DFT results

Compound; System; Method; Remark; Result
gas-phase formation of Hf(SiH3)F3 and HF from HfF4 and SiH4 by silylation; -; CCSD(T)//ωB97X-D3(BJ); "not checked against measurements; the saddle lies below the separated products; its basis overbinds saddles with such heavy atoms, so the barrier is probably too low"; 298 K activation enthalpy for the singlet channel measured from the separated-reactant asymptote 202.3 kJ mol⁻¹
the gas-phase addition RuOF4 + HCl → Ru(OH)ClF4; -; PBE0-D3(BJ)//ωB97X-D3(BJ); "not checked against measurements; a structure keeps a stray imaginary mode; spin-contaminated"; 298 K activation enthalpy for the singlet channel measured from the separated-reactant asymptote 126.5 kJ mol⁻¹
gas-phase oxidative addition CoCp(CO) + NH3 → CoH(NH2)Cp(CO); -; r2SCAN-D4//ωB97X-D3(BJ); the same calculation in ωB97M-V missed its lab check on activation energies; 298 K activation enthalpy for the singlet channel measured from the separated-reactant asymptote 45.3 kJ mol⁻¹
the gas-phase ligand exchange MoF6 + Si2H6 → MoHF5 + SiH3SiH2F; -; r2SCAN-D4//ωB97X-D3(BJ); not checked against measurements; 298 K activation enthalpy for the singlet channel measured from the separated-reactant asymptote 87.6 kJ mol⁻¹
the gas-phase reaction Sb(NMe2)3 + H2O → Sb(NMe2)2(OH) + HNMe2; -; ωB97M-V//PBE0-D3(BJ); "not checked against measurements; the barrier from the reactants' complex may be much higher"; "enthalpy of activation, ΔH‡, at T = 298 K for a single step, with separated reactants as the zero of enthalpy 21.9 kJ mol⁻¹; single-step activation free energy from separated reactants at 298 K and 1 bar 68 kJ mol⁻¹; single-step activation free energy from separated reactants at 500 K and 1 bar 99 kJ mol⁻¹; single-step activation free energy from separated reactants at 700 K and 1 bar 129 kJ mol⁻¹"
gas-phase reaction Al(CH3)3 + SiCl(OSiH3)3 → Al(CH3)2Cl + Si(CH3)(OSiH3)3; "second reactant: a molecular model of a chloride; surface modeled: silica"; ωB97M-V//ωB97X-D3(BJ); not checked against measurements; 298 K activation enthalpy for the singlet channel measured from the separated-reactant asymptote 64.8 kJ mol⁻¹
gas-phase reaction Rh(allyl)3 + H2 → Rh(allyl)2H + propene; -; PBE0-D3(BJ); "not checked against measurements; oxidative addition wasn't searched"; "enthalpy of activation, ΔH‡, at T = 298 K for a single step, with separated reactants as the zero of enthalpy 89.2 kJ mol⁻¹; ΔS^‡ of the elementary step at 298 K and 1 bar, vs. separated reactants -109 J/(mol K)"
the gas-phase oxidative addition Pt(CH3)2(cod) + CH3OH → PtH(CH3O)(CH3)2(cod); cod: 1,5-cyclooctadiene; PBE0-D3(BJ)//ωB97X-D3(BJ); "the same calculation in ωB97M-V missed its lab check on activation energies; part of the path wasn't followed, so the barrier may be higher"; 298 K activation enthalpy for the singlet channel measured from the separated-reactant asymptote 189.6 kJ mol⁻¹
the gas-phase abstraction SiCl(CH3)3 + SiH3 → Si(CH3)3 + SiH3Cl; -; PW6B95-D3(BJ)//ωB97X-D3(BJ); the same calculation in ωB97M-V missed its lab check on activation energies; activation enthalpy at 298 K relative to the separated reactants on the doublet surface 78.5 kJ mol⁻¹
gas-phase reaction TiCp(NMe2)3 + H2O → TiCp(NMe2)2(OH) + HNMe2; -; CCSD(T)//PBE0-D3(BJ); "not checked against measurements; the barrier from the reactants' complex may be much higher"; enthalpy of activation, ΔH‡, at T = 298 K for a single step, with separated reactants as the zero of enthalpy 24.8 kJ mol⁻¹
gas-phase reaction Zr(OEt)4 + NH3 → Zr(NH2)(OEt)3 + EtOH; -; CCSD(T)//PBE0-D3(BJ); "not checked against measurements; the saddle lies below the separated products; the barrier from the reactants' complex may be much higher"; enthalpy of activation, ΔH‡, at T = 298 K for a single step, with separated reactants as the zero of enthalpy 36.2 kJ mol⁻¹
the gas-phase reaction Zr(MeCp)(OiPr)3 → Zr(MeCp)(OH)(OiPr)2 + propene; -; PBE0-D3(BJ); not checked against measurements; "single-step enthalpy barrier at 298 K 258.2 kJ mol⁻¹; single-step entropy of activation, ΔS‡, at 298 K and 1 bar 7 J/(mol K)"
gas-phase reaction InF3 + H2S → InF2(SH) + HF; -; CCSD(T)//PBE0-D3(BJ); "not checked against measurements; the reactants first form a complex; the barrier from the reactants' complex may be much higher"; enthalpy of activation, ΔH‡, at T = 298 K for a single step, with separated reactants as the zero of enthalpy -51.6 kJ mol⁻¹
gas-phase reaction BiH2(vinyl) → BiH3 + C2H2; -; CCSD(T)//ωB97M-V; "not checked against measurements; a lower saddle may have been missed"; single-step enthalpy barrier at 298 K 275.2 kJ mol⁻¹
gas-phase reaction RuCp(allyl)(CO) + NH3 → Ru(allyl)(NH2)(CO) + CpH; -; PBE0-D3(BJ); "not checked against measurements; the saddle lies below the separated products; the barrier from the reactants' complex may be much higher"; "enthalpy of activation, ΔH‡, at T = 298 K for a single step, with separated reactants as the zero of enthalpy 167.0 kJ mol⁻¹; ΔS^‡ of the elementary step at 298 K and 1 bar, vs. separated reactants -152 J/(mol K)"
gas-phase reaction Rh(EtCp)(C2H4)2 + NH3 → Rh(NH2)(C2H4)2 + EtCpH; -; ωB97M-V//PBE0-D3(BJ); "not checked against measurements; the saddle lies below the separated products; the barrier from the reactants' complex may be much higher"; "enthalpy of activation, ΔH‡, at T = 298 K for a single step, with separated reactants as the zero of enthalpy 166.1 kJ mol⁻¹; single-step activation free energy from separated reactants at 298 K and 1 bar 212 kJ mol⁻¹; single-step activation free energy from separated reactants at 500 K and 1 bar 244 kJ mol⁻¹; single-step activation free energy from separated reactants at 700 K and 1 bar 276 kJ mol⁻¹"
the gas-phase reaction Nb(NEtMe)5 + H2O → Nb(NEtMe)4(OH) + HNEtMe; -; ωB97M-V//PBE0-D3(BJ); "not checked against measurements; the reactants first form a complex; the barrier from the reactants' complex may be much higher"; "enthalpy of activation, ΔH‡, at T = 298 K for a single step, with separated reactants as the zero of enthalpy -3.0 kJ mol⁻¹; single-step activation free energy from separated reactants at 298 K and 1 bar 46 kJ mol⁻¹; single-step activation free energy from separated reactants at 500 K and 1 bar 80 kJ mol⁻¹; single-step activation free energy from separated reactants at 700 K and 1 bar 113 kJ mol⁻¹"
the gas-phase reaction GaH2(NH2) → GaH + NH3; -; ωB97M(2)//PBE0-D3(BJ); not checked against measurements; single-step enthalpy barrier at 298 K 269.3 kJ mol⁻¹
gas-phase protolysis Ru(C2H5)Cp(CO)2 + H2O2 → Ru(OOH)Cp(CO)2 + C2H6; -; PBE0-D3(BJ)//ωB97X-D3(BJ); the same calculation in ωB97M-V missed its lab check on activation energies; 298 K activation enthalpy for the singlet channel measured from the separated-reactant asymptote 186.1 kJ mol⁻¹
gas-phase reaction AlMe2(NiPr2) → AlMe2(NHiPr) + propene; -; ωB97M(2)//PBE0-D3(BJ); not checked against measurements; single-step enthalpy barrier at 298 K 281.2 kJ mol⁻¹
gas-phase reaction SbH2(vinyl) → SbH + C2H4; -; r2SCAN-D4//PBE0-D3(BJ); "not checked against measurements; the products need a change of spin"; single-step enthalpy barrier at 298 K 120.9 kJ mol⁻¹
gas-phase reaction Si2H6 + NH3 → SiH3(NH2) + SiH4; -; CCSD(T)//PBE0-D3(BJ); "not checked against measurements; the barrier from the reactants' complex may be much higher"; enthalpy of activation, ΔH‡, at T = 298 K for a single step, with separated reactants as the zero of enthalpy 167.0 kJ mol⁻¹
the gas-phase reaction Hf(N(CH3)2)4 + cyclo[CH2SiH2CH2SiH2] → Hf(CH2SiH2CH2SiH2N(CH3)2)(N(CH3)2)3; "second reactant: a molecular model of a carbosilane ring of two Si; surface modeled: a low-k organosilicate"; PBE0-D3(BJ)//ωB97X-D3(BJ); "not checked against measurements; another of the model's groups binds in the highest saddle, which may lie too low"; 298 K activation enthalpy for the singlet channel measured from the separated-reactant asymptote 22.8 kJ mol⁻¹
gas-phase reaction BiH2(OMe) → BiH3 + HCHO; -; ωB97M(2)//PBE0-D3(BJ); not checked against measurements; single-step enthalpy barrier at 298 K 218.6 kJ mol⁻¹
gas-phase proton-transfer reaction SiH2I2 + HI → SiHI3 + H2; -; r2SCAN-D4//ωB97X-D3(BJ); the same calculation in ωB97M-V missed its lab check on activation energies; 298 K activation enthalpy for the singlet channel measured from the separated-reactant asymptote 136.5 kJ mol⁻¹
gas-phase reaction SeBr2 + NH3 → SeBr(NH2) + HBr; -; ωB97M-V//PBE0-D3(BJ); "not checked against measurements; the barrier from the reactants' complex may be much higher"; "enthalpy of activation, ΔH‡, at T = 298 K for a single step, with separated reactants as the zero of enthalpy 31.0 kJ mol⁻¹; single-step activation free energy from separated reactants at 298 K and 1 bar 76 kJ mol⁻¹; single-step activation free energy from separated reactants at 500 K and 1 bar 108 kJ mol⁻¹; single-step activation free energy from separated reactants at 700 K and 1 bar 140 kJ mol⁻¹"
gas-phase reaction CH2NH → HCN + H2; -; r2SCAN+rVV10//PBE0-D3(BJ); the same calculation in ωB97M-V missed its lab check on main-group barriers; single-step activation enthalpy at 298 K 382.7 kJ mol⁻¹
gas-phase reaction SnH3(NH2) → SnH2 + NH3; -; CCSD(T)//PBE0-D3(BJ); not checked against measurements; single-step enthalpy barrier at 298 K 204.4 kJ mol⁻¹
gas-phase reaction Ru(dmpd)2 + Si(NH2)4 → Ru(NHSi(NH2)3)(dmpd) + Hdmpd; "second reactant: a molecular model of an amino group; surface modeled: silicon nitride; Hdmpd: 2,4-dimethyl-1,3-pentadiene, dmpd: 2,4-dimethylpentadienyl"; PBE0-D3(BJ)//ωB97X-D3(BJ); "not checked against measurements; the saddle lies below the separated products"; 298 K activation enthalpy for the singlet channel measured from the separated-reactant asymptote 66.6 kJ mol⁻¹
gas-phase reaction Ga(OEt) → GaH + MeCHO; -; PBE0-D3(BJ); "not checked against measurements; the saddle lies below the separated products"; "single-step enthalpy barrier at 298 K 168.0 kJ mol⁻¹; single-step entropy of activation, ΔS‡, at 298 K and 1 bar 16 J/(mol K)"
gas-phase reaction SiMe3(OMe) + NH3 → SiMe3(NH2) + MeOH; -; CCSD(T)//PBE0-D3(BJ); "not checked against measurements; the barrier from the reactants' complex may be much higher"; enthalpy of activation, ΔH‡, at T = 298 K for a single step, with separated reactants as the zero of enthalpy 147.9 kJ mol⁻¹
gas-phase reaction Hf(NEt2)(OMe)3 → HfH(OMe)3 + EtN=CHMe; -; r2SCAN-D4//PBE0-D3(BJ); "not checked against measurements; the saddle lies below the separated products"; single-step enthalpy barrier at 298 K 149.5 kJ mol⁻¹